Calculated properties

Formula, Symmetry, Theory, Remark, E_f [eV/atom]
WSiGe, "P3212, No. 153", DFT (LDA), doubtful: it includes the strain energy of another functional's geometry, -0.12
HfZr3Se8, "P-4m2, No. 115", r2SCAN+D3(BJ), -, -1.28
MnFeNi6, P4/mmm, MACE-MPA-0 (machine-learned potential), -, -0.11
Ga4Sb3Bi, P-4m2, PET-OMAD-S (machine-learned potential), -, -0.08
InGaAl2P4, Amm2, PBE+D3, doubtful: it includes the strain energy of another functional's geometry, -0.50
BeSc3PS4, "P-43m, No. 215", DFT (PBE), -, -1.39
TiPt3Si3Ge, Pm, TPSS, doubtful: it includes the strain energy of another functional's geometry, -0.56
In2Al2P3Sb, "Amm2, No. 38", vdW-DF-cx, -, -0.26
chalcopyrite CuAlS2, I-42d, DFT (PBE), -, -0.82
TaNb3P4, C2, WC, -, -1.08
HfNiSi4, "R-3m, No. 166", PET-OMat-S (machine-learned potential), -, -0.35
Sn2GeSi5, "Cmm2, No. 35", DFT (PBEsol), -, 0.10